- Ni<sub>2</sub>Cu<sub>3</sub>Al<sub>2</sub> in C2/m, No. 12: PBEsol calculated band gap 0.00 eV
- MgHgTe2 in Pmn21, on the lattice of MgCdTe2: rSCAN calculated band gap 0.88 eV